vdW-DF3-opt1 run on Cu₈Se₃O (F4̄3m) (remark: doubtful: the cell and its end members may not have kept one structure) finished: ΔH_mix relative to Cu₂O (Pn3̄m) and Cu₂Se (Pn3̄m) = 87.06 meV/atom